First-principles data

Formula; Space group; Theory; Calculated VBM–CBM gap [eV]
tin niobium telluride (Sn2NbTe2); #139; r²SCAN+D3(BJ); 0.00